Simulation summary

When a nearest-neighbor Te(Si)–Oᵢ pair in diamond cubic Si in Fd3̄m, No. 227 (in the q = +2 charge state) is calculated with r2SCAN meta-GGA (remark: such values missed their lab check; one k-point can split like atoms by about 0.3 eV; the frozen core may make Si's shifts 10 to 20% too large), the initial-state Si 2p core-level binding energy shift relative to the pristine crystal for an atom 3.8 Å from the defect center (higher value of 2 inequivalent site types at that distance) is 1.24 eV, the initial-state E_B(defective) − E_B(pristine) for Si 2p, averaged over 2 atoms 4.6 Å from the defect center is 0.63 eV, the initial-state Si 2p BE shift vs. pristine bulk (one atom, 4.7 Å from defect center) is 0.26 eV, the initial-state Si 2p BE shift vs. pristine bulk (one atom, 4.9 Å from defect center) is 0.64 eV and the initial-state Si 2p BE shift vs. pristine bulk (one atom, 5.3 Å from defect center) is 0.57 eV.
We ran r2SCAN meta-GGA on a nearest-neighbor C(Si)–Liᵢ pair in low quartz (SiO₂) (in the q = -1 charge state) (remark: such values missed their lab check) and found that its initial-state Si 2p BE shift vs. pristine bulk (one atom, 4.7 Å from defect center) is -0.42 eV.
When Se on Si's site in zinc-blende SiGe in F-43m (an ordered alloy, charge +2) is calculated with r2SCAN meta-GGA (remark: such values missed their lab check; one k-point can split like atoms by about 0.3 eV; the frozen core may make Si's shifts 10 to 20% too large), the initial-state E_B(defective) − E_B(pristine) for Si 2p, averaged over 12 atoms 4.0 Å from the defect center is 0.55 eV.
We ran r2SCAN meta-GGA on P on Si's site next to a vacancy of C in 4H-SiC in P63mc (4H polytype, charge +1, on the C site with 4 Si at 1.88 to 1.90 Å and the Si site with 4 C at 1.89 to 1.90 Å) (remark: such values missed their lab check; the frozen core may make Si's shifts 10 to 20% too large) and found that its initial-state E_B(defective) − E_B(pristine) for Si 2p, averaged over 3 atoms 2.4 Å from the defect center is 0.91 eV and its initial-state E_B(defective) − E_B(pristine) for Si 2p, averaged over 3 atoms 3.2 Å from the defect center is 0.40 eV.
When interstitial Au in beta-Si3N4 in P63/m (charge +1) is calculated with r2SCAN meta-GGA (remark: such values missed their lab check; the frozen core may make Si's shifts 10 to 20% too large), the initial-state E_B(defective) − E_B(pristine) for Si 2p, averaged over 3 atoms 2.7 Å from the defect center is 0.74 eV and the initial-state E_B(defective) − E_B(pristine) for Si 2p, averaged over 3 atoms 3.1 Å from the defect center is 0.65 eV.
When V(Si) in Si₂N₂O in Cmc2₁, No. 36 (in the q = 0 charge state) is calculated with r2SCAN meta-GGA (remark: such values missed their lab check; the frozen core may make Si's shifts 10 to 20% too large), the initial-state Si 2p BE shift vs. pristine bulk (one atom, 2.1 Å from defect center) is 0.02 eV, the initial-state Si 2p BE shift vs. pristine bulk (one atom, 2.2 Å from defect center) is -0.05 eV, the initial-state Si 2p BE shift vs. pristine bulk (one atom, 2.8 Å from defect center) is 0.51 eV, the initial-state Si 2p BE shift vs. pristine bulk (one atom, 2.9 Å from defect center) is 0.63 eV, the Si 2p binding energy shift from the defect-free crystal in the initial-state approximation, for one atom 3.6 Å from the defect centre (lower value of 2 site types at this distance) is 0.39 eV and the initial-state Si 2p core-level binding energy shift relative to the pristine crystal for an atom 3.6 Å from the defect center (higher value of 2 inequivalent site types at that distance) is 0.47 eV.